barium aluminum tantalate in Fm-3m, no. 225 by GGA-PBEsol => ρ 7.682 g/cc, average nearest-neighbor distance ⟨d$_{NN}$⟩ 2.138 Å, a-axis lattice constant 7.938 Å, mean bond length between the Al site and its 6 nearest neighbours 1.966 Å
B4 magnesium oxide by GGA-PBE => ρ 2.756 g/cc, average nearest-neighbor distance ⟨d$_{NN}$⟩ 1.990 Å, a-axis lattice constant 3.312 Å, unit-cell edge length c 5.113 Å, mean bond length between the Mg site and its 4 nearest neighbours 1.994 Å [expt.: MgO (periclase, Fm-3m): density = 3.6 g/cm³ (298 K)]
rock-salt indium monoselenide by GGA-PBEsol => ρ 6.557 g/cc, average nearest-neighbor distance ⟨d$_{NN}$⟩ 2.906 Å, a-axis lattice constant 5.812 Å, shortest In–X distance (X any atom) 2.906 Å [expt.: InSe (phase not stated): density = 5.55 g/cm³]
GeSn2 in I-4m2 by GGA-PBE => ρ 5.321 g/cc, average nearest-neighbor distance ⟨d$_{NN}$⟩ 2.737 Å, a-axis lattice constant 4.499 Å, unit-cell edge length c 19.12 Å, mean bond length between the Sn site and its 4 nearest neighbours 2.778 Å
rubidium bromide in Pm-3m, no. 221, (001) biaxial strain, ε = -1% by DFT-LDA => ρ 4.463 g/cc, average nearest-neighbor distance ⟨d$_{NN}$⟩ 3.419 Å, smallest first-neighbour distance of rubidium 3.419 Å, maximum first-shell bond length around rubidium 3.419 Å, out-of-plane strain ε$_⊥$ for the (001) orientation 0.550 % [expt.: unstrained RbBr (NaCl type, Fm-3m): density = 3.357 g/cm³ (powder, 300 K, X-ray diffraction)]
rock-salt ZrN in Fm-3m by GGA-PBE => ρ 7.177 g/cc, a-axis lattice constant 4.601 Å, mean bond length between the Zr site and its 6 nearest neighbours 2.300 Å [expt.: density = 7.3 g/cm³ (B1, X-ray), a = 4.567 Å (NaCl type)]
Cd$_4$Te$_3$Se in P-43m, no. 215 by GGA-PBEsol => ρ 5.793 g/cc, average nearest-neighbor distance ⟨d$_{NN}$⟩ 2.721 Å, a-axis lattice constant 6.393 Å, mean bond length between the Cd site and its 4 nearest neighbours 2.769 Å
MgLi$_2$SiS$_4$ in Pmn2$_1$, no. 31 by GGA-PBE => ρ 1.969 g/cc, average nearest-neighbor distance ⟨d$_{NN}$⟩ 2.247 Å, a-axis lattice constant 7.609 Å, unit cell dimension b 6.856 Å, unit-cell edge length c 6.289 Å, mean bond length between the Li site and its 4 nearest neighbours 2.438 Å
WMo$_2$N$_3$ in C2/m, no. 12, C2/m-type order, 50% pairs of dissimilar atoms by r2SCAN meta-GGA => ρ 11.52 g/cc, average nearest-neighbor distance ⟨d$_{NN}$⟩ 2.169 Å, a-axis lattice constant 12.46 Å, unit cell dimension b 2.844 Å, unit-cell edge length c 7.558 Å, interaxial angle β in the conventional cell 115.8 degrees
Cu6AsPO8 in P23 by GGA-PBEsol => ρ 5.847 g/cc, average nearest-neighbor distance ⟨d$_{NN}$⟩ 1.820 Å, a-axis lattice constant 5.590 Å, mean bond length between the Cu site and its 4 nearest neighbours 2.119 Å
Zr$_2$CN in Fd-3m, no. 227 by GGA-PBEsol => ρ 7.051 g/cc, average nearest-neighbor distance ⟨d$_{NN}$⟩ 2.304 Å, a-axis lattice constant 9.227 Å
LaBi2FeO6 in R3 by GGA-PBEsol => ρ 8.012 g/cc, average nearest-neighbor distance ⟨d$_{NN}$⟩ 2.140 Å, a-axis lattice constant 5.910 Å, unit-cell edge length c 14.57 Å, mean bond length between the La site and its 6 nearest neighbours 2.402 Å